With HSE, we obtain for substitutional K on the Ca site in monoclinic CaGe2O5 (1 in 4) an energy of substitution of 5.52 eV.
Calculations on substitutional Sn on the Al site in NiZnAl4 (space group Fddd, No. 70) (1 in 16) with HSE yield an energy of substitution of 0.39 eV.
Calculations on substitutional W on the Nb site in ordered Ta0.5Nb0.5Mo3 (space group P4/mmm, No. 123) (1 in 4) with r2SCAN+rVV10 yield an energy of substitution of 0.26 eV.
With r²SCAN, we obtain for substitutional Te on the P site (site 2 of 4) in Ga3Al4P4As3 (space group R3m, No. 160) (1 in 12) an energy of substitution of 1.57 eV.
With GGA-PBEsol, we obtain for substitutional Pt on the Pd site (site 2 of 2) in D022 TaPd3 (space group I4/mmm, No. 139) (1 in 27) an energy of substitution of -0.43 eV.
With PET-OMAD-S (machine-learned potential), we obtain for substitutional Si on the Al site in Ti4Al3 (space group Cmmm, No. 65) (1 in 12) an energy of substitution of -0.77 eV.
Calculations on substitutional Ge on the P site (site 1 of 3) in ordered Ga0.4Al0.6P (space group I-4m2, No. 119) (1 in 25) with MS-B86bl (remark: doubtful: it includes the strain energy of another functional's geometry) yield an energy of substitution of 2.38 eV.
With r²SCAN, we obtain for substitutional Nb on the Hf site in HfZrTi2N4 (space group R-3m, No. 166) (1 in 4) an energy of substitution of 1.38 eV.
Calculations on substitutional Br on the S site (site 1 of 4) in Ga8TeSe3S4 (space group Pm, No. 6) (1 in 8) with rVV10 yield an energy of substitution of 0.96 eV.
With GGA-PBEsol, we obtain for substitutional P on the Se site in parkerite-type Rh3Bi2Se2 (1 in 8) an energy of substitution of 0.12 eV.
With r²SCAN, we obtain for substitutional H on the N site in CrNbCN (space group P4/mmm, No. 123) (1 in 8) an energy of substitution of 1.52 eV.
Calculations on substitutional vanadium on the Hf site (site 1 of 2) in Hf4Zr2C5 (space group R-3m, No. 166) (1 in 12) with GGA-PBEsol yield an energy of substitution of -0.18 eV.
Calculations on substitutional In on the Au site in Au4Ag (space group C2/m, No. 12) (1 in 24) with BEEF-vdW (remark: doubtful: it includes the strain energy of another functional's geometry) yield an energy of substitution of -0.31 eV.
With r2SCAN+D3(BJ), we obtain for substitutional P on the S site (site 2 of 4) in In3Ga5Se4S4 (space group P1, No. 1) (1 in 8) an energy of substitution of 1.90 eV.
Calculations on substitutional Se on the S site (site 3 of 5) in Sn4PtS10 (space group P-3m1, No. 164) (1 in 30) with rVV10 yield an energy of substitution of 0.35 eV.
Calculations on Sb substituting for Co in PtCoO2 (space group R-3m) (1 in 7) with r²SCAN (remark: doubtful) yield an energy of substitution of 3.32 eV.
With GGA-PBEsol, we obtain for substitutional Te on the As site in In2Al2P3As (space group Fmm2, No. 42) (1 in 4) an energy of substitution of 1.00 eV.
Calculations on substitutional Fe on the Cu site (site 1 of 3) in Ca3Cu4 (space group R-3, No. 148) (1 in 16) with HSE (remark: doubtful: it includes the strain energy of another functional's geometry) yield an energy of substitution of 1.39 eV.
Calculations on Ga substituting for Cd (site 1 of 3) in Cd3SbBr3 (space group Pm) (1 in 12) with r²SCAN (remark: doubtful) yield an energy of substitution of 1.29 eV.
With r²SCAN, we obtain for substitutional Cd on the Zn site (site 1 of 6) in AgZn3InS5 (space group P1, No. 1) (1 in 12) an energy of substitution of 0.40 eV.
With PBEsol+D3, we obtain for substitutional Si on the Ga site (site 1 of 6) in ordered GaTe0.5S0.5 (space group Cm, No. 8) (1 in 18) (remark: doubtful: it includes the strain energy of another functional's geometry) an energy of substitution of 1.16 eV.
With HSE, we obtain for B substituting for Si (site 4 of 8) in SnGeSi4 (space group Pm) (1 in 16) (remark: doubtful: it includes the strain energy of another functional's geometry) an energy of substitution of 1.00 eV.
With PET-OMat-S (machine-learned potential), we obtain for substitutional Nb on the Mo site in MoCu (space group P4/mmm, No. 123) (1 in 16) an energy of substitution of -0.23 eV.
With PET-OMAD-S (machine-learned potential), we obtain for substitutional Li on the Pd site (next to 11 Ag and 1 Pd) in Pd3Ag13 (space group Amm2, No. 38) (1 in 6) an energy of substitution of -0.41 eV.
Calculations on Si substituting for N (site 6 of 8) in YScN2 (space group Pmm2) (1 in 16) with MACE-MPA-0+D3(BJ) (machine-learned potential) yield an energy of substitution of 5.89 eV.
Calculations on substitutional Au on the Cd site (site 1 of 2) in CdHgSSe (space group Pm, No. 6) (1 in 8) with OFR2 (remark: doubtful: it includes the strain energy of another functional's geometry) yield an energy of substitution of 2.25 eV.
With r2SCAN+rVV10, we obtain for substitutional Ta on the W site in triclinic CuWO4 (1 in 4) (remark: not the ground state; doubtful: it includes the strain energy of another functional's geometry) an energy of substitution of -0.86 eV.
Calculations on Ir substituting for Ru in NbRuNiAl (space group I-4m2) (1 in 8) with PET-OMat-S (machine-learned potential) yield an energy of substitution of -0.50 eV.
Calculations on substitutional Cl on the F site (site 2 of 6) in Ag3SbF12 (space group P-1, No. 2) (1 in 24) with LDA (remark: doubtful: it includes the strain energy of another functional's geometry) yield an energy of substitution of 0.94 eV.
Calculations on substitutional Ni on the Mg site in NaCl-type MgSe (1 in 27) with r2SCAN+rVV10 yield an energy of substitution of 2.76 eV.
With r2SCAN+SOC, we obtain for Al substituting for Zn in NbPd5Zn (space group P4/mmm) (1 in 4) an energy of substitution of -1.19 eV.
Calculations on substitutional Fe on the Co site in Co2In3 (space group P-3m1, No. 164) (1 in 12) with GGA-PBEsol yield an energy of substitution of 0.32 eV.